r2SCAN predicts that tetragonal AlCuZr2 in No. 123 has an elastic Debye temperature of 350.1 K.

sX-LDA predicts that tetragonal HgZn2CdS4 in No. 82 has a calculated band gap of 1.78 eV.